{"compound": "TaNb2MoCo12", "space_group": "I4mm", "system": "neutral Mo-on-Co antisite (site 3 of 4), 32-atom cell, from the pure elements", "method": "PET-OMat-S (machine-learned potential)", "formation energy [eV]": 1.09}
{"compound": "Zn4SSe3", "space_group": "I-42m, No. 121", "system": "Se_S×, pure-element reservoirs, 32-atom supercell", "method": "r2SCAN", "formation energy [eV]": 0.27}
{"compound": "WTiMo2Te8", "space_group": "P1, No. 1", "system": "V_Te× (site 2 of 8), pure-element reservoirs, 24-atom supercell", "method": "r2SCAN+rVV10", "formation energy [eV]": 1.65}
{"compound": "Pb6CdSnS8", "space_group": "P2/m, No. 10", "system": "V_S× (next to 2 Cd and 4 Pb), pure-element reservoirs, 32-atom supercell", "method": "PBEsol", "formation energy [eV]": 2.29}
{"compound": "Cs2MgCdP2", "space_group": "P-4m2", "system": "neutral Cs interstitial, 24-atom cell, from the pure elements", "method": "LDA", "remark": "doubtful: it includes the strain energy of another functional's geometry", "formation energy [eV]": 2.46}
{"compound": "Sn2Si4C5Ge", "space_group": "P2", "system": "neutral C vacancy (site 2 of 3), 48-atom cell, from the pure elements", "method": "r2SCAN", "formation energy [eV]": 1.50}
{"compound": "Pd9Cu2Zn", "space_group": "P4/mmm", "system": "neutral H interstitial, 48-atom cell, from the pure elements", "method": "PBEsol", "formation energy [eV]": -0.24}
{"compound": "Zr2FePtSb2", "space_group": "I-42d, No. 122", "system": "Fe_i×, pure-element reservoirs, 24-atom supercell", "method": "SCAN", "remark": "doubtful: it includes the strain energy of another functional's geometry", "formation energy [eV]": 1.70}
{"compound": "Pb2SSe", "space_group": "Cm", "system": "neutral S vacancy (site 2 of 3), 36-atom cell, from the pure elements", "method": "r2SCAN", "formation energy [eV]": 2.51}
{"compound": "LaScNiP2", "space_group": "P63mc", "system": "neutral La-on-Sc antisite, 30-atom cell, from the pure elements", "method": "r2SCAN", "formation energy [eV]": 1.32}
{"compound": "Nb2WTiC4", "space_group": "R3m, No. 160", "system": "V_C× (next to 6 Nb), pure-element reservoirs, 32-atom supercell", "method": "PBEsol", "formation energy [eV]": 0.37}
{"compound": "La4PoTe3", "space_group": "Pm-3m, No. 221", "system": "V_Po×, pure-element reservoirs, 32-atom supercell", "method": "HSE06", "remark": "doubtful: it includes the strain energy of another functional's geometry", "formation energy [eV]": 3.47}
{"compound": "Ca2Ir2GeSi", "space_group": "P4mm, No. 99", "system": "H_i×, pure-element reservoirs, 24-atom supercell", "method": "r2SCAN", "formation energy [eV]": -0.48}
{"compound": "Rb2PbTe2", "space_group": "Ibam, No. 72", "system": "V_Pb×, pure-element reservoirs, 30-atom supercell", "method": "MACE-MPA-0+D3(BJ) (machine-learned potential)", "remark": "doubtful: it relaxed to a cell whose proportions differ from the given one's by over 8%", "formation energy [eV]": 0.87}
{"compound": "InGaAsSb", "space_group": "P-4m2, No. 115", "system": "Ga_In×, pure-element reservoirs, 32-atom supercell", "method": "LDA", "remark": "doubtful: it includes the strain energy of another functional's geometry", "formation energy [eV]": 0.00}
{"compound": "H2MnSeO5", "space_group": "C2/c", "system": "neutral Mn vacancy, 36-atom cell, from the pure elements", "method": "HSE06", "remark": "not the ground state; doubtful: it includes the strain energy of another functional's geometry", "formation energy [eV]": 6.16}
{"compound": "TiMnIrGe", "space_group": "F-43m, No. 216", "system": "V_Ir×, pure-element reservoirs, 32-atom supercell", "method": "r2SCAN", "remark": "doubtful", "formation energy [eV]": 1.32}
{"compound": "La4NiGa3", "space_group": "Pmm2, No. 25", "system": "V_La× (17-fold site), pure-element reservoirs, 32-atom supercell", "method": "HSE06", "remark": "doubtful: it includes the strain energy of another functional's geometry", "formation energy [eV]": 2.71}
{"compound": "BaAg12", "space_group": "C2/m", "system": "neutral Ag vacancy (site 1 of 3), 26-atom cell, Ba-rich", "method": "r2SCAN", "formation energy [eV]": 0.80}
{"compound": "BaRhAl6", "space_group": "P4/mmm", "system": "neutral Al vacancy (next to 3 Al and 2 Rh), 32-atom cell, from the pure elements", "method": "PET-MAD-S 1.6 (machine-learned potential)", "formation energy [eV]": 2.33}
{"compound": "Co8NiB2Si4", "space_group": "I-42m, No. 121", "system": "V_B×, pure-element reservoirs, 30-atom supercell", "method": "PBEsol", "formation energy [eV]": 2.14}
{"compound": "Ba2Au", "space_group": "I4/mcm, No. 140", "system": "V_Au×, in the barium-rich limit, using a cell of 24 atoms", "method": "r2SCAN", "formation energy [eV]": 0.17}
{"compound": "RuPtNi2Si8", "space_group": "P-1", "system": "neutral Ni-on-Si antisite (next to 3 Ni, 1 Ru and 6 Si), 36-atom cell, from the pure elements", "method": "PBEsol", "formation energy [eV]": 0.11}
{"compound": "Hf5NbN6", "space_group": "P-6m2, No. 187", "system": "H_i×, pure-element reservoirs, 48-atom supercell", "method": "PET-OMAD-S (machine-learned potential)", "formation energy [eV]": 0.45}
{"compound": "Bi2InSe4I", "space_group": "C2/m, No. 12", "system": "Se_Bi×, pure-element reservoirs, 24-atom supercell", "method": "PBEsol", "formation energy [eV]": 2.01}
{"compound": "Sc5AlN6", "space_group": "P-3m1, No. 164", "system": "O_i×, pure-element reservoirs, 48-atom supercell", "method": "PBEsol", "formation energy [eV]": 0.65}
{"compound": "Ti2VMo5", "space_group": "I4/mmm, No. 139", "system": "Mo_V×, pure-element reservoirs, 32-atom supercell", "method": "PET-OMat-S (machine-learned potential)", "formation energy [eV]": -0.17}
{"compound": "Y6RhIn2", "space_group": "P-62m, No. 189", "system": "V_Y× (14-fold site), pure-element reservoirs, 27-atom supercell", "method": "r2SCAN", "formation energy [eV]": 1.90}
{"compound": "InGaP2", "space_group": "R-3m, No. 166", "system": "V_P× (next to 1 P), pure-element reservoirs, 32-atom supercell", "method": "AM05", "remark": "doubtful: it includes the strain energy of another functional's geometry", "formation energy [eV]": 1.26}
{"compound": "Zn2SSe", "space_group": "Pmc2_1, No. 26", "system": "V_Zn× (site 1 of 4), pure-element reservoirs, 32-atom supercell", "method": "PBEsol", "remark": "doubtful", "formation energy [eV]": 3.28}
{"compound": "Hf2Sn2S5Te3", "space_group": "Cm, No. 8", "system": "V_Te× (4-fold site), pure-element reservoirs, 36-atom supercell", "method": "r2SCAN", "formation energy [eV]": 0.45}
{"compound": "Sc3Pd2Al3Si", "space_group": "P31m", "system": "neutral Pd-on-Sc antisite, 54-atom cell, from the pure elements", "method": "r2SCAN", "formation energy [eV]": 0.78}